First-principles data

PET-MAD-S 1.6 (machine-learned potential) predicts that a neutral W antisite on the Ag site (W_Ag) in intermetallic W3Ag in No. 221 (W-rich environment, 32 atoms per supercell) has a formation energy E_f of 2.5 eV.
DFT (r2SCAN) predicts that HfZrNb4C2N4 in C2/m has an atomic volume of 11 Å3/atom.
DFT-PBEsol predicts that intermetallic Rb2Hg7 in No. 164 has a density of electronic states g(E) within roughly 0.4 eV on either side of the Fermi level of 0.352 states/eV per atom.
DFT-PBE predicts that a neutral missing W atom (v_W) in tetragonal WSi2 in No. 139 (Si-rich environment, 27 atoms per supercell) has a formation energy E_f of 2.2 eV.
WC gives neutral interstitial O (O_i) in silver indium iron oxide (AgInFe4O8) in No. 119 (cell size N_atoms = 28) (remark: doubtful) a M_tot per cell of 0.480 μB and a largest single-site spin moment (m_max) of 3.761 μB.
rSCAN gives Sn3S5Se in No. 146 a computed minimum direct band gap of 1.589 eV.
DFT (LDA) predicts that a free-standing 2D crystal of Bi3Sb3Se3Te5S (remark: doubtful) has a CBM depth below vacuum of 4.6 eV.
PBE+D3 predicts that ordered CdS0.2Te0.8(11-20) surface in No. 160 (4.6 Å thick film) (remark: doubtful: it includes the strain energy of another functional's geometry) has a surface energy σ of 0.3 J/m².
r²SCAN+D3(BJ) gives a sheet of CdCl2 in R-3m (1 layer) a CBM depth below vacuum of 3.7 eV.
r²SCAN+rVV10 gives a free-standing 2D crystal of 2H-MoTe2 in No. 194 (thickness 1 layer) an electron band mass of 0.52 m₀.
DFT-PBEsol predicts that Mg substituting for Sb (5-fold site) in a sheet of BiSbTe3 (1 in 6) (remark: doubtful) has a work function Φ of 4.5 eV.
HSE06@PBE predicts that ordered ZnS0.6Se0.4 in No. 8 has a computed maximum gap around the Fermi energy of 2.586 eV and a computed HOMO-LUMO energy gap ΔE_HL of 2.586 eV.